First-principles data

| compound | system | method | remark | harmonic wavenumber [cm-1] | harmonic wavenumber with D in place of H [cm-1] |
|---|---|---|---|---|---|
| low-cristobalite SiO2(101) (single-silanol coverage: 4.9 nm⁻²) | band of the O-H stretch of hydrogen-bonded OH bonded to Si (the 2nd highest in wavenumber of 3 such; one mode per cell) at the reacting site after the step O-SiMe3* + Sn(NMe2)4 → O-Sn(NMe2)3* + SiMe3(NMe2) (earlier: SiMe3(NMe2) binds at O-H and loses NMe2 as HNMe2), cell area 1.6 nm² | r²SCAN+rVV10 | such values missed their lab check in r2SCAN+rVV10; the product may have lower forms | 3216 | 2352 |